First-principles data

O interstitial near the amorphous Al2O3/amorphous SiO2 interface, charge-dependent bonding (+1: 2 Al + 1 O, -2: 3 Al), 4.7 Å within a-Al2O3 from interface 1
functional: HISS
remark: one site in one model; shallow levels aren't counted; includes a wider rearrangement of the stack; the defect moves or rebonds away from this site; its depth differs with its charge
stable charge with the Fermi level at the VBM of amorphous Al2O3: 1 e
stable charge with the Fermi level at the CBM of amorphous Al2O3: -2 e